## Ni(Me-amd) adsorbed on Si-terminated NiSi2(111) precovered with 15.6 Ni per nm², 1.15 nm² cell, Me-amd: N,N'-dimethylacetamidinate
RPBE//rev-vdW-DF2 results
remark: the same calculation in rev-vdW-DF2 missed its lab check on clean surfaces
formation energy (against Ni(s), CH4(g), NH3(g) and H2(g)): 5.21 eV
change in adsorption energy from the clean surface (positive if weaker): 1.20 eV

## otherwise H-passivated Si(001)-2×1 surface with rebonded SB steps, reaction SbH3(g) → SbH2* + H* (dissociative adsorption) at the two atoms of the upper terrace's last dimer (bare Si and bare Si), surface supercell of 4.73 nm²
r2SCAN+rVV10 results
remark: not checked against measurements
adsorption energy before reaction (negative if bound): -0.33 eV
reaction energy (from the separated reactants to the product): -2.62 eV

## Cl on Se's site in free-standing monolayer WSe2 (2H) under 2% biaxial compression
r2SCAN+rVV10 results
remark: a lower bound, as the guest's own compounds aren't counted; not checked against measurements
formation energy when neutral (W-rich, with Cl from Cl2 gas): 0.25 eV
formation energy when neutral (Se-rich, with Cl from Cl2 gas): 1.04 eV

## beta-Ga2O3, P substitutional on O, on O bonded to 3 Ga at 1.91 Å on average, magnetization 0 μB per cell at charge +1 and 1 μB per cell at charge 0, not the lowest-energy form at charge +1
HISS + one-dimensional multiphonon theory with HSE06 coupling results
remark: a lower electronic state was found; one charge is never the lowest (negative U); one vibration describes it poorly; from an extrapolated curve; other routes probably dominate; such values missed their lab check badly, and real capture can be far faster
direct multiphonon capture cross-section at 300 K (electron capture at charge +1): 2e-19 cm²

## hydrogen at an interstitial site near the junction of orthorhombic-phase HfO2(100) and amorphous SiO2, 6.4 Å inside a-SiO2 from interface 1, coordinated by 1 O (q = +1) or 1 Si (q = -1)
r²SCAN results
remark: one site in one model; the H stays a proton, with its electrons on the stack's own atoms; its depth differs with its charge; the same calculation in HSE06 missed its lab check
effective correlation energy U (charge 0): -0.86 eV

## decomposition of adsorbed TaI5 to adsorbed TaI4 and adsorbed I on silicon-terminated TaSi2(10-12) with 11.8 preadsorbed silicon atoms per square nanometer, A = 1.53 nm²
optB88-vdW//rev-vdW-DF2 results
remark: the same calculation in rev-vdW-DF2 missed its lab check on clean surfaces' barriers; an adsorbed state may be short-lived; the saddle has no imaginary mode on a rigid slab
activation barrier from the adsorbed reactant: 0.03 eV

## β-Si3N4(0001) with NH2 and NH coverages of 6.0 and 6.0 nm⁻², band of the Si-N stretch of NH2 bonded to Hf and Si (mixed with the motion of the slab's own bonds; 5 modes per cell) at the reacting site before the step N-HfCl3* + NH3 → N-HfCl2(NH2)* + HCl (earlier: HfCl4 binds at N-H and loses Cl as HCl), simulation cell of 1.5 nm²
GGA-PBEsol results
remark: not checked against measurements; rough, from few k-points
infrared intensity (per cell, summed over both in-plane directions): 1100 km/mol

## outward diffusion of H at the Mo/Si-terminated tetragonal MoSi2(110) surface, the most weakly bound atom of an adsorbed layer of 9.3 H atoms/nm² (5 per cell), with the others left on the surface, from its most stable site up to 2.15 Å deep to that on the surface, no tunneling
rev-vdW-DF2 + harmonic transition-state theory results
remark: not checked against measurements
log10 of the rate constant in s⁻¹ (200 °C): 10.9
log10 of the rate constant in s⁻¹ (300 °C): 11.3
log10 of the rate constant in s⁻¹ (400 °C): 11.6

## a-InZnO (In:Zn = 2:1), In atom (with a share of the trapped electrons; neighbours O at 2.15, 2.15, 2.19 and 2.59 Å; nearest metal In at 2.78 Å; 3.63 Å from the defect) at interstitial H (charge -1; as a hydroxyl; nearest metals Zn at 2.4 Å, In at 2.5 Å, Zn at 2.8 Å, Zn at 2.8 Å and Zn at 2.9 Å)
r2SCAN ΔSCF results
remark: not checked against measurements; a learned potential made the glass; it may ionize in a larger cell; metals trap two of the electrons, and in HSE06 such forms are almost never as stable as charge +1; includes a lasting rearrangement of the glass; without the cell's charged background, about 0.2 eV higher per unit of positive charge
core-level In 3d binding-energy shift (relative to its element's mean in the defect-free film): -0.21 eV

## aminated m-HfO2(001) surface with bridging NH2 and bridging OH coverages of 3.8 and 3.8 nm⁻², respectively, S atom (bonded to 2 H, and to Hf of the surface; donating an H bond to O) of intact adsorbed H2S, at a coverage of 0.95/nm²
r2SCAN+rVV10 results
remark: the surface is metastable, as it has a lower form
shortest bond length S-H: 1.34 Å
longest bond length S-H: 1.37 Å
bond length S-Hf (to the surface): 3.07 Å
hydrogen-bond length from H to its acceptor (donated to O): 1.89 Å
height above the adsorbate-free surface's top heavy atom: 1.5 Å

## the gas-phase protolysis InCl3 + PH3 → In(PH2)Cl2 + HCl
r2SCAN-D4//ωB97X-D3(BJ) results
reaction enthalpy at 298 K: 34.8 kJ/mol

## alpha-Al2O3 in R-3c, Zn on Al's site next to interstitial Cu, charge +1, spin 1/2, about C1 symmetry, nucleus: O with 4 Al at 1.93 to 2.08 Å and 1 Cu at 1.96 Å, 1.96 Å from the atom with the most spin
PBEsol on HSE06 geometries results
isotropic ¹⁷O hyperfine coupling a: -28.7 MHz
axial ¹⁷O hyperfine coupling b (A∥ = a + 2b): -17.2 MHz
quadrupole coupling eQVzz/h of ¹⁷O: 2.37 MHz
net spin on the atom (in its Voronoi cell): 0.098 electrons